crystal & system & method & remark & Zn 1s binding energy shift in the initial-state approximation, relative to the Zn mean in the pristine film [eV] & initial-state Zn 1s core-level shift (CLS) from the same atom's binding energy in the pristine structure [eV] \\
\hline
a-InZnO (In:Zn = 1:3) & Zn atom (bonded to 4 O; 3.98 Å from the defect) at interstitial H (charge +1; as a hydroxyl; nearest metals Zn at 2.3 Å, Zn at 2.4 Å, In at 2.6 Å, In at 2.8 Å and In at 2.9 Å) & DFT-r2SCAN & not checked against measurements; a learned potential made the glass; without the cell's charged background, about 0.2 eV higher per unit of positive charge; with the core hole its sign may differ & -0.29 & 0.03 \\
amorphous multicomponent oxide with In, Ga and Zn cations in a mole ratio of 1:3:6 & Zn atom (bonded to 5 O; to 4 O without the defect; 3.74 Å from the defect) at an O vacancy holding one H (charge +1; as H on metal; the missing O was bonded to 1 Ga and 3 Zn; nearest metals Ga at 1.7 Å, Zn at 2.0 Å, Zn at 2.1 Å, Zn at 2.6 Å and Zn at 3.4 Å) & DFT-r2SCAN & not checked against measurements; a learned potential made the glass; without the cell's charged background, about 0.2 eV higher per unit of positive charge; with the core hole its sign may differ & -0.07 & 0.01 \\
a-InZnO (In:Zn = 1:5) & Zn atom (bonded to 5 O; to 4 O without the defect; 2.58 Å from the defect) at interstitial H (charge +1; as a hydroxyl; nearest metals Zn at 2.4 Å, Zn at 2.5 Å, Zn at 2.5 Å, Zn at 2.6 Å and Zn at 2.6 Å) & DFT-r2SCAN & not checked against measurements; a learned potential made the glass; includes a lasting rearrangement of the glass; without the cell's charged background, about 0.2 eV higher per unit of positive charge; with the core hole its sign may differ & -0.15 & 0.09 \\
amorphous multicomponent oxide with In, Ga and Zn cations in a mole ratio of 1:1:4 & Zn atom (bonded to 4 O; 3.24 Å from the defect) at an O vacancy (charge 0; the missing O was bonded to 1 Ga and 2 Zn; nearest metals Ga at 1.5 Å, Zn at 1.7 Å, Zn at 2.2 Å, Zn at 3.1 Å and Zn at 3.2 Å) & DFT-r2SCAN & not checked against measurements; a learned potential made the glass; with the core hole its sign may differ & 0.24 & 0.02 \\